Simulation summary

Within DFT (r2SCAN), ZrSSe (P63mc) (on the lattice of SnSSe) is found to have an electron effective mass m* of 0.72 m0.

Be2Cd3SSe4 (#119) (biaxial ε∥ = +3%, (001) plane) was studied in evGW0@r2SCAN, where its calculated lowest direct band-gap energy E_dir equals 2.265 eV.

Na2GeSSe2 (Cmc21) was studied in DFT-PBEsol, where its volume per atom equals 27.3 Å^3/atom.

Within DFT-PBEsol, LiMnBi (P4/nmm) is found to have a magnetization M of 0.00 μ_B/atom.

SrCd2YTe4 (Cmmm) was studied in DFT-PBEsol, where its electronic DOS in a window of about ±0.4 eV centered on the Fermi energy equals 0.261 states/eV per atom and its relative energy E_rel (reference: P2/m ordering) equals -69.84 meV per atom.

Within optPBE-vdW, C6H5BrN2 (#2) (remark: doubtful) is found to have an electron effective mass m* of 8.23 m0.

MgAu2Ga (P63/mmc) (+1.5% biaxial strain in the (11-20) plane) was studied in DFT-PBEsol, where its electronic DOS in a window of about ±0.2 eV centered on the Fermi energy equals 0.218 states/eV per atom, its strain energy per atom equals 3.206 meV per atom and its avg. in-plane stress (+ = tension) equals 2.019 GPa.

A two-dimensional crystal of Ge2Bi2Se5 (biaxial strain ε∥ = -0.5%) was studied in TPSS, where its electron affinity χ equals 4.81 eV.